Q: What does SevenNet-0 (machine-learned potential) give for monoclinic CaGeIn (C2/m)?
A: The lowest optical phonon at the zone centre (negative if imaginary) is 43.42 cm⁻¹.

Task: estimate the LDA result for cubic Hf₃OTa (Pm3̄m) (+4.5% uniaxial strain along [110]).
Answer: lowest optical phonon at the zone centre (negative if imaginary) 103.0 cm⁻¹

Task: estimate the HSE06 result for trigonal F₆LiRu (P312) (+2.4% biaxial strain in the (0001) plane, other dimensions held).
Answer: lowest optical phonon at the zone centre (negative if imaginary) 99.40 cm⁻¹

Q: What does GAM give for cubic InPt₂Ti (Fm3̄m) (on the lattice of TiNi2In)?
A: The lowest optical phonon at the zone centre (negative if imaginary) is 117.4 cm⁻¹.

Q: What does PBEsol give for AgZnGe (F-43m)?
A: The lowest optical phonon at the zone centre (negative if imaginary) is 123.0 cm⁻¹.

Task: estimate the PBEsol result for orthorhombic ordered In₀.₈Al₀.₂P₀.₂As₀.₈ (Imm2) (+1% uniaxial strain along [100]).
Answer: lowest optical phonon at the zone centre (negative if imaginary) 44.26 cm⁻¹

Task: estimate the PET-OMAD-S (machine-learned potential) result for rhombohedral ordered Mg₀.₂Zn₀.₈S₀.₆Se₀.₄ (R3m).
Answer: lowest optical phonon at the zone centre (negative if imaginary) 38.33 cm⁻¹, mean lattice thermal conductivity at 300 K 10.73 W/(m K), lattice thermal conductivity across the c axis at 300 K 12.26 W/(m K) and mean lattice thermal conductivity at 300 K with a single isotope of each element 11.34 W/(m K)

Task: estimate the PBEsol result for orthorhombic ordered LaPtSb₀.₂₅P₀.₇₅ (Imm2).
Answer: lowest optical phonon at the zone centre (negative if imaginary) -39.50 cm⁻¹